Within r2SCAN+SOC, TiNbWAg (space group Pmmm, no. 47) is found to have an atomic volume of 16.7 Å³ per atom.
Within HSE06, D03 Mn3Ga (remark: not the ground state) is found to have a near-Fermi-level density of states (DOS, window half-width ≈ 0.2 eV) of 0.514 states/eV per atom, a spin polarization ratio near the Fermi energy of -58.46 % and a maximum spin magnetic moment on a single atom of 4.351 μ_B. In experiments on Mn3Ga (D0_22, I4/mmm), the ordered moment is 3.29 μB (for Mn, 2b site, total magnitude, tilted 21 deg from c-axis, neutron diffraction).
Within PBEsol+SOC, PtSiS (space group Pca2_1, no. 29) (P = 10 GPa) is found to have a calculated E_gap of 1.26 eV.
TiPtNi2 (space group Cmcm, no. 63) was studied in AM05 (remark: doubtful: it includes the strain energy of another functional's geometry), where its formation energy per atom equals -0.67 eV per atom.
Nb3TiCN2 (space group Immm) was studied in PBEsol, where its formation energy per atom equals -1.08 eV per atom.
LaYGa2 (space group P4/mmm, no. 123) was studied in HSE06 (remark: without LO-TO splitting), where its ω_max(Γ) equals 156 cm^-1.
Within r2SCAN+rVV10, TaIrAl (space group Imma, no. 74) is found to have an atomic volume of 15.2 Å³ per atom.
Mn2B2Si (space group Cmmm) was studied in r2SCAN+rVV10, where its atomic volume equals 8.3 Å³ per atom.